First-principles data

## trigonal ordered Sc0.5Ga0.5N (P3m1), -1.5% strain applied along the [1-100] axis
PET-MAD-S 1.6 (machine-learned potential) results
strain energy per atom: 1.639 meV atom⁻¹
longitudinal stress in uniaxial tension (+) or compression (−): -2.677 GPa

## monoclinic HgSc2Se2Te2 (C2), +3% biaxial strain parallel to (001)
DFT-LDA results
strain energy per atom: 7.588 meV atom⁻¹
average in-plane stress (tensile positive): 1.353 GPa

## 2H-tungsten disulphide (P6_3/mmc), [1-100] axis strained by +2%, remaining dimensions unchanged
optB86b-vdW results
strain energy per atom: 5.095 meV atom⁻¹
longitudinal stress in uniaxial tension (+) or compression (−): 4.586 GPa

## Li2GeSe2Te (Imm2), +3% biaxial strain in the (001) plane
GGA-PBEsol results
strain energy per atom: 5.177 meV atom⁻¹
average in-plane stress (tensile positive): 1.081 GPa

## Li3Ti3Ir3SnSi2 (Imm2), +2.25% biaxial strain in the (100) plane
GGA-PBEsol results
strain energy per atom: 14.26 meV atom⁻¹
average in-plane stress (tensile positive): 7.050 GPa

## BaSrSn2N4 (I-4), +1% uniaxial strain along [110]
r²SCAN results
strain energy per atom: 0.240 meV atom⁻¹
longitudinal stress in uniaxial tension (+) or compression (−): 0.447 GPa

## cubic Cs2NaIrCl6 (Fm-3m), [110] axis strained by +1.6%, remaining dimensions unchanged
r²SCAN results
strain energy per atom: 0.901 meV atom⁻¹
longitudinal stress in uniaxial tension (+) or compression (−): 0.635 GPa

## rhombohedral BTO, +2.4% biaxial strain parallel to (0001)
PBEsol+U results
remark: doubtful
strain energy per atom: 15.58 meV atom⁻¹
average in-plane stress (tensile positive): 8.284 GPa

## vanadium aluminum carbide MAX phase (P6_3/mmc), -1% biaxial strain parallel to (11-20)
MACE-MPA-0 (machine-learned potential) results
strain energy per atom: 2.585 meV atom⁻¹
average in-plane stress (tensile positive): -3.459 GPa

## tetragonal Ag2CdZrS4 (I-42m), -1% biaxial strain parallel to (100)
mBEEF results
strain energy per atom: 0.770 meV atom⁻¹
average in-plane stress (tensile positive): -0.404 GPa

## tetragonal Zn2SiO4 (zinc silicate) (I-42m), +0.5% strain applied along the [001] axis
DFT-LDA results
strain energy per atom: 0.031 meV atom⁻¹
longitudinal stress in uniaxial tension (+) or compression (−): 0.168 GPa

## trigonal ScIn2N3 (P-3m1), biaxially strained by -2.25% in the (0001) plane, cell otherwise fixed
r²SCAN results
strain energy per atom: 20.99 meV atom⁻¹
average in-plane stress (tensile positive): -12.32 GPa

## zinc-blende beryllium telluride, -1.2% biaxial strain parallel to (110)
PET-OMAD-S (machine-learned potential) results
strain energy per atom: 2.571 meV atom⁻¹
average in-plane stress (tensile positive): -1.588 GPa

## hexagonal NiO2 (nickel dioxide) (P6_3mc), +0.75% biaxial strain parallel to (0001)
vdW-DF-cx results
remark: doubtful: it relaxed to a cell whose proportions differ from the given one's by over 8%
strain energy per atom: 1.493 meV atom⁻¹
average in-plane stress (tensile positive): 3.302 GPa

## NbNi3 (Pmmn), +0.8% biaxial strain in the (010) plane
PET-OMat-S (machine-learned potential) results
strain energy per atom: 1.775 meV atom⁻¹
average in-plane stress (tensile positive): 2.927 GPa

## Sn2TaNbO7 (Cm), +3% uniaxial strain along [001]
GGA-PBEsol results
strain energy per atom: 3.159 meV atom⁻¹
longitudinal stress in uniaxial tension (+) or compression (−): 2.336 GPa

## rhombohedral BaPbF6 (barium hexafluoroplumbate) (R-3), applied [1-100]–[0001] shear of +4.5%
PET-MAD-S 1.6 (machine-learned potential) results
strain energy per atom: 1.374 meV atom⁻¹
shear stress σ_s: 0.668 GPa

## trigonal GeS (germanium monosulfide) (P3m1), -1% biaxial strain parallel to (0001)
r2SCAN+rVV10 results
strain energy per atom: 1.614 meV atom⁻¹
average in-plane stress (tensile positive): -1.061 GPa

## rhombohedral VFeF6 (R-3), +1% biaxial strain parallel to (0001)
MACE-MPA-0 (machine-learned potential) results
strain energy per atom: 0.420 meV atom⁻¹
average in-plane stress (tensile positive): 0.502 GPa

## magnesium metagermanate ilmenite, biaxially strained by +3% in the (10-10) plane, cell otherwise fixed
GGA-PBEsol results
strain energy per atom: 20.45 meV atom⁻¹
average in-plane stress (tensile positive): 10.38 GPa

## rock-salt lead(II) sulfide, +1% biaxial strain parallel to (111)
r²SCAN results
strain energy per atom: 1.370 meV atom⁻¹
average in-plane stress (tensile positive): 0.818 GPa

## tetragonal ordered Sc0.5Al0.5N (P-4m2), +2% biaxial strain parallel to (001)
r²SCAN results
strain energy per atom: 5.377 meV atom⁻¹
average in-plane stress (tensile positive): 3.400 GPa

## tetragonal Si5C3Ge2 (I-4m2), -1.6% biaxial strain parallel to (001)
PET-OMAD-S (machine-learned potential) results
strain energy per atom: 2.882 meV atom⁻¹
average in-plane stress (tensile positive): -2.021 GPa

## orthorhombic Mg2OS (Pmmn), -0.8% biaxial strain parallel to (001)
r²SCAN results
strain energy per atom: 1.336 meV atom⁻¹
average in-plane stress (tensile positive): -1.837 GPa

## rhombohedral ordered Ge0.5Sn0.5S0.75Se0.25 (R3m), applied [1-100]–[0001] shear of +3.38%
rev-vdW-DF2 results
strain energy per atom: 2.340 meV atom⁻¹
shear stress σ_s: 0.948 GPa

## monoclinic ordered MgHf0.5Zr0.5N2 (P2/m), +1.2% biaxial strain parallel to (010)
GGA-PBEsol results
strain energy per atom: 4.124 meV atom⁻¹
average in-plane stress (tensile positive): 5.042 GPa

## monoclinic LaCuSnS3 (P2_1/m), -2% biaxial strain parallel to (001)
GGA-PBEsol results
strain energy per atom: 3.589 meV atom⁻¹
average in-plane stress (tensile positive): -1.302 GPa

## trigonal ZnHfN2 (P3m1), +4.5% strain applied along the [0001] axis
PET-MAD-S 1.6 (machine-learned potential) results
strain energy per atom: 25.70 meV atom⁻¹
longitudinal stress in uniaxial tension (+) or compression (−): 15.33 GPa

## orthorhombic Mn3Ga2Al (Cmmm), applied [010]–[001] shear of +1.5%
PET-OMat-S (machine-learned potential) results
strain energy per atom: 0.856 meV atom⁻¹
shear stress σ_s: 1.393 GPa

## rhombohedral ordered In0.8Al0.2As0.6Sb0.4 (R3m), -1.5% biaxial strain parallel to (0001)
MACE-MPA-0 (machine-learned potential) results
strain energy per atom: 4.058 meV atom⁻¹
average in-plane stress (tensile positive): -1.419 GPa

## rhombohedral CaMgPH (R-3m), +2% biaxial strain parallel to (11-20)
MACE-MPA-0 (machine-learned potential) results
strain energy per atom: 4.081 meV atom⁻¹
average in-plane stress (tensile positive): 1.688 GPa

## orthorhombic Sr2CuO3 (distrontium cuprate) (Immm), +2% strain applied along the [001] axis
PET-MAD-S 1.6 (machine-learned potential) results
strain energy per atom: 2.892 meV atom⁻¹
longitudinal stress in uniaxial tension (+) or compression (−): 3.121 GPa